Calculations on interstitial H at the Σ5 (310)[001] symmetric tilt grain boundary in CsCl-type RuAl (1.18 solute atoms per nm²) with DFT (r2SCAN) yield a minimum H-Ru internuclear distance of 1.84 Å, a Bader partial charge on the H solute of -0.26 e and a Δδn (normal expansion, relative to clean GB) of 0.03 Å.